Within HSE06 on r2SCAN geometries, an In atom (bonded to 6 O; to 5 O without the defect; 2.81 Å from the defect) at interstitial H (charge -1; as a hydroxyl; nearest metals In at 2.5 Å, In at 2.5 Å, In at 2.8 Å, Zn at 2.8 Å and In at 3.0 Å) in a-InGaZnO4 (cooling rate 270 K/ps) (remark: such values missed their lab check, which had only other elements; a learned potential made the glass; metals trap two of the electrons, and in HSE06 such forms are almost never as stable as charge +1) is found to have a quadrupole coupling C_Q of ¹¹⁵In of 215 MHz.
Within scalar-relativistic CCSD(T), an isolated pair of neutral Be and Sr atoms (lowest electronic state found, spin-unrestricted) (remark: unlike r2SCAN's) is found to have a net number of unpaired spins (0.3 Å apart) of 2.
a free-standing (110) film of 2 cation layers cut from non-polar orthorhombic (Pbcn) Hf0.5Zr0.5O2 (indexed on a 5.0 × 5.7 × 5.2 Å cell, Hf and Zr in alternate planes, bare) was studied in r2SCAN on r2SCAN+rVV10 geometries (remark: not checked against measurements), where its energy of the crystal that it was cut from relative to the bulk monoclinic (P21/c) phase equals 107.5 meV per cation.
O on N's site next to Si on N's site in β-Si3N4 in P63/m (in its lowest form at each charge) was studied in HSE06 hybrid DFT (remark: the supercell may bias an open shell's anisotropy; a charge isn't stable at this strain; not checked against measurements), where its change in formation energy at +2% biaxial strain in the (001) plane (charge -1, Fermi level at the valence band top) equals -371 meV.
The band of the Si-H stretch of SiH bonded to three Si (2 modes per cell) at the reacting site before the step N-H* + MoO2Cl2 → N-MoO2Cl* + HCl on Si(100)-(2×1) with 0.5 ML NH2 and 0.5 ML H (one of each on every dimer, NH2 all on one side of the row) (in-plane cell area of 1.2 nm²) was studied in r2SCAN+rVV10 (remark: not checked against measurements; this method's intensities are noisy on Si and Ge, and weak ones by twofold or more), where its infrared intensity (per cell, field normal to the surface) equals 47 km/mol.
Within transition-state theory on HSE06-D3(BJ)//r2SCAN+rVV10, the reaction Mo(C6H6)2 → Mo(C6H6)* + C6H6 on amorphous SiO2 with 4.1 OH/nm² (at a gas pressure of 10 Pa, in a 1.45 nm² simulation cell) (remark: r2SCAN+rVV10 missed its lab check on sticking probabilities; a lower path may exist; one patch of a glass that a learned potential made; the products lie above the transition state; the slab has a lower form; with estimated vibrations) is found to have a log10 of the rate constant of the reaction from the adsorbed state in s⁻¹ (250 °C) of -4.1.
Within rev-vdW-DF2//r2SCAN+rVV10, the etch step *RuO3 + *Cl → RuO3Cl(g) (the Ru is an adatom, and takes Cl from the terrace) on Ru(0001) with a terrace Cl coverage of 1.0 nm⁻² (surface area of 1.01 nm² per cell) (remark: not checked against measurements; a structure isn't fully relaxed; its electronic state is in doubt) is found to have a reaction energy (to the adsorbed products, before desorption) of 0.58 eV.
Within harmonic transition-state theory on rev-vdW-DF2, *Pt(CH2) → *Pt + *CH2 on Pt(111) (remark: this method missed its lab check on barriers) is found to have a log10 of the forward rate constant in s⁻¹ (200 °C) of 5.1, a log10 of the forward rate constant in s⁻¹ (300 °C) of 6.5, a log10 of the forward rate constant in s⁻¹ (400 °C) of 7.4 and a log10 of the backward rate constant in s⁻¹ (300 °C, per site at unit coverages) of 9.1.
An In atom (bonded to 4 O and 1 H; to 5 O without the defect; 1.88 Å from the defect) at interstitial H (charge -1; as H on metal; nearest metals Zn at 1.7 Å, In at 1.9 Å, Zn at 2.7 Å, Ga at 2.9 Å and Zn at 3.4 Å) in amorphous In-Ga-Zn oxide (In:Ga:Zn = 1:1:2) was studied in LAK on r2SCAN geometries (remark: such values missed their lab check, which had only other elements; a learned potential made the glass; usually not the lowest form at this charge; includes a lasting rearrangement of the glass), where its quadrupole coupling C_Q of ¹¹⁵In equals 258 MHz.
Within rev-vdW-DF2, a single Cl_Si defect in the first atomic layer of Ti5Si3(0001) (Si/Ti termination) (remark: this method missed its lab check on pure metals; metastable, as the impurity lies lower away from the site) is found to have a substitution energy (Cl taken from gaseous HCl minus ½ H2, Si returned to solid Si) of -0.61 eV and a segregation energy (from the like site 5.1 Å deep, negative if this site is favored) of -2.61 eV.
Within ωB97M-V/SMD//B3LYP-D4 with 12 explicit outer waters, the [Zn(NH3)5]²⁺ complex in water (TBP geometry, singlet) is found to have a total intrinsic atomic orbital charge on the outer waters of 0.14 e.
Within HSE06 hybrid DFT, the Ir interstitial in 4H-silicon carbide (spin state with total moment 1 μB for defect charge +2 and 0 μB for defect charge +1, metastable form of the defect at charge +1) (remark: one charge is never the lowest (negative U)) is found to have a mass-weighted displacement ΔQ between the charge states (+2/+1) of 3.35 amu^½ Å and a largest displacement of an atom between the charge states (+2/+1) of 0.20 Å.
Within HSE06 hybrid DFT, w-AlN:(Hf,C) with Hf substituting 2.08% of cations and C substituting 2.08% of anions (cell and ions relaxed to zero stress, single Al47HfCN47 SQS cell) (remark: this method missed its lab check) is found to have a calculated band gap (counting any defect levels) of 5.11 eV.
Within B2GP-PLYP-D3(BJ)//ωB97X-D3(BJ), gaseous InMe3(NMe3) (name: trimethyl(trimethylamine)indium) (remark: not checked against measurements) is found to have a vertical ionization energy of 8.27 eV and an adiabatic ionization energy of 7.27 eV.
HCl adsorbed on chlorinated α-Al2O3(0001), with 5.1 terminal Cl and 5.1 bridging OH per nm² (coverage 0.73 per nm², intact) was studied in r2SCAN+rVV10 (remark: not checked against measurements), where its adsorption energy (negative if bound) equals -0.19 eV.
a Pca2_1 HfO2 (001) slab in vacuum (6 cation layers) (polar axis c, 1×2 cell, with 2 × (OH⁻ added on the positive face and H⁺ added on the negative face), doped with 1 Al for Hf and 1 F for O per 52 Å² cell, dopants in the outermost cation layer at the polarization's positive face) was studied in one-shot HSE06 on r2SCAN+rVV10 orbitals and geometries (remark: not checked against measurements; sensitive to the arrangement of H; the k-mesh can miss a band edge), where its ionisation energy (polarization's positive face) equals 7.61 eV, its ionisation energy (polarization's negative face) equals 6.64 eV, its electron affinity (polarization's positive face) equals 2.29 eV, its electron affinity (polarization's negative face) equals 1.32 eV and its calculated band gap (counting any surface states) equals 5.32 eV.
the reaction AlClF2* → AlF2* + Cl* on Al-terminated RuAl(100) was studied in optB88-vdW//rev-vdW-DF2 (remark: the same calculation in rev-vdW-DF2 missed its lab check), where its activation barrier from the adsorbed reactant equals 0.82 eV and its energy of the transition state relative to the gas-phase reactant equals -2.03 eV.
Within PBE0-D3(BJ)/SMD//B3LYP-D4, the aqueous cleavage of the Si-O bond of Si(OH)3-OSn(OH)3 (a cluster model of a silicate of Sn) by HF (3 further explicit waters, etchant at 1 mol/L, associative path) (remark: this method missed its lab check; the change with temperature is unreliable; the metal has fewer neighbors than in many solids, so may react far more easily than its film; the metal may hold too few waters; forms with a further bridge, which can be much lower, were left out) is found to have a log10 of the Eyring rate per bond in s⁻¹ (80 °C, 1 mol/L of etchant) of 3.3.
the product complex of the gas-phase reaction Si(CH3)2(N(CH3)2)2 + Si(OH)2(OSiH3)2 → Si(CH3)2(N(CH3)2)(OSi(OH)(OSiH3)2) + HN(CH3)2 (singlet; second reactant: a molecular model of a geminal silanol; surface modeled: silica) was studied in ωB97X-D3(BJ), where its H-N distance (bond that the reaction forms) equals 1.01 Å and its H-N Mayer bond order (bond that the reaction forms) equals 0.97.
A N vacancy defect paired with a substitutional Si impurity at the Ga site in hexagonal gallium nitride (total magnetic moment 1 μB for q = +1 and 0 μB for q = 0) was studied in HISS (remark: the pair isn't bound at some charges; such barriers missed their lab check, and real ones can be far lower), where its classical capture barrier from the configuration-coordinate curves (electron capture at charge +1) equals 0.02 eV, its Marcus capture barrier (electron capture at charge +1) equals 0.02 eV, its classical capture barrier from the configuration-coordinate curves (hole capture at charge 0) equals 1.96 eV and its Marcus capture barrier (hole capture at charge 0) equals 1.45 eV.
Within rev-vdW-DF2//r2SCAN+rVV10, the reaction Mo(NtBu)2(NMe2)2 → Mo(NtBu)2(NMe2)* + NMe2* (Mo(NtBu)2(NMe2)2 = bis(tert-butylimido)bis(dimethylamido)molybdenum) at a full inhibitor layer of butanal (bound by butanal → C4H7O* + ½ H2; 5.9 per nm²) on Mo (110), bare (A = 1.54 nm² per cell) (remark: not checked against measurements; a structure isn't fully relaxed; from a constrained structure, not a true saddle) is found to have a transition-state energy (relative to the separated reactants) of 4.79 eV, an activation barrier (from the adsorbed state) of 5.40 eV and a shift of the transition-state energy by the inhibitor (inhibited less uninhibited surface, each at its best site) of 8.81 eV.
Within scalar-relativistic Hartree-Fock, an isolated system of one neutral boron atom and one neutral yttrium atom (lowest-energy electronic solution found, vs. two non-interacting atoms) (remark: not checked against measurements) is found to have an interaction energy (0.9 Å apart) of 65.15 eV, an interaction energy (1 Å apart) of 40.53 eV, an interaction energy (1.1 Å apart) of 25.55 eV, an interaction energy (1.2 Å apart) of 16.54 eV, an interaction energy (1.3 Å apart) of 11.09 eV and an interaction energy (1.4 Å apart) of 7.667 eV.
*CCHCHCCHCHCH2CO + *O → *CCHCHCCHCHCHCO + *OH on Rh(211) was studied in rev-vdW-DF2, where its C-H distance in the transition state (breaking bond) equals 1.39 Å, its H-O distance in the transition state (forming bond) equals 1.25 Å, its magnitude of the transition state's imaginary frequency (rigid slab) equals 1499 cm-1, its net Bader charge on the adsorbate in the transition state equals -1.54 e and its zero-point correction to the forward barrier equals -0.17 eV.
Within LAK on r2SCAN geometries, a Ga atom (bonded to 4 O at 1.84 to 1.89 Å) (the higher in coupling of 2 such) in a-In–Ga–Zn–O with cation ratio In:Ga:Zn = 1:4:1 (defect-free quenched configuration #2) (remark: such values missed their lab check; a learned potential made the glass) is found to have a quadrupole coupling C_Q of ⁷¹Ga of -15.1 MHz.
the unimolecular decomposition of the free CH2I cation to I + CH2⁺ was studied in ωB97M-V//ωB97X-D3(BJ) (remark: not checked against measurements), where its dissociation energy at 0 K equals 4.66 eV.
Within r2SCAN meta-GGA, the (0001) surface of ZrB2 (zirconium diboride) in P6/mmm (structure type: AlB2, slab: 17.8 Å, cell: 1×1 (relaxed), plane spacing at cut: 1.78 Å, terminations: Zr and B (opposite sides), face: Zr-terminated, site: B, depth below outermost atom: 1.69 Å) (remark: r2SCAN probably overstates the clean faces' magnetism) is found to have an outward displacement from the bulk site of 0.01 Å, a lateral displacement from the bulk site of 0.00 Å, a Bader charge of -0.87 e, a shortest B-B distance of 1.829 Å and an atomic magnetic moment of 0.00 μB.
Within a collision-limit estimate on ωB97M(2)//PBE0-D3(BJ), the gas-phase reaction IrCp(vtms)(CO) → IrCp(CO) + SiMe3(vinyl) (vtms: vinyltrimethylsilane) (remark: not checked against measurements; a ground state's spin is unsure) is found to have a log10 of an upper bound on the high-pressure rate constant in s⁻¹ (200 °C) of -9.9, a log10 of an upper bound on the high-pressure rate constant in s⁻¹ (300 °C) of -4.5 and a log10 of an upper bound on the high-pressure rate constant in s⁻¹ (400 °C) of -0.7.
Within CCSD(T)//ωB97X-D3(BJ), H⁻ formation from gaseous (CH2SiH3)2 by electron-induced ion-pair dissociation, leaving SiH3CH2CH2SiH2⁺ (parent molecule: 1,4-disilabutane) (remark: not checked against measurements) is found to have a thermochemical threshold energy at 0 K of 9.48 eV.
An In atom (bonded to 6 O; 3.56 Å from the defect) at an O vacancy holding one H (charge +1; as H on metal; the missing O was bonded to 1 In, 1 Ga and 2 Zn; nearest metals Zn at 2.0 Å, Zn at 2.0 Å, Ga at 2.2 Å, In at 2.9 Å and Zn at 3.1 Å) in a-In–Ga–Zn–O with cation ratio In:Ga:Zn = 2:1:2 was studied in r2SCAN meta-GGA (remark: such values missed their lab check, which had only other elements; a learned potential made the glass; includes a lasting rearrangement of the glass), where its quadrupole coupling C_Q of ¹¹⁵In equals 232 MHz and its field-gradient asymmetry η equals 0.50.
Within HSE06 (partly with r2SCAN force constants) + T-matrix and Boltzmann transport, a substitutional P impurity at the Si site in zinc-blende Ge0.5Si0.5 (modeled as ordered, q = +1 defects at 1E20/cm³, no phonon scattering by electrons or holes) (remark: the same calculation in r2SCAN missed its lab check on dopants that give free carriers; the real, disordered material conducts heat much less well) is found to have a reduction of the lattice thermal conductivity at 300 K of 9.2 % and an added thermal resistivity at 300 K of 0.76 m K/kW.
N on O's site next to interstitial H in monoclinic HfO2 in P21/c (on the O site with 4 Hf neighbours at a mean 2.20 Å, net spin 1 μB at charge -1 and 0 μB at charge -2, in a metastable form at charge -1) was studied in HSE06 hybrid DFT (remark: one charge is never the lowest (negative U); the pair isn't bound at some charges; the host also self-traps holes; such values missed their lab check), where its emission width at 0 K (hole capture at charge -2) equals 0.55 eV.
Within harmonic transition-state theory on optB88-vdW//rev-vdW-DF2, the reaction WOI* → WI* + O* on W(110) (remark: the same calculation in rev-vdW-DF2 missed its lab check on barriers) is found to have a log10 of the forward rate constant in s⁻¹ (200 °C) of 3.3, a log10 of the forward rate constant in s⁻¹ (300 °C) of 4.9 and a log10 of the forward rate constant in s⁻¹ (400 °C) of 6.0.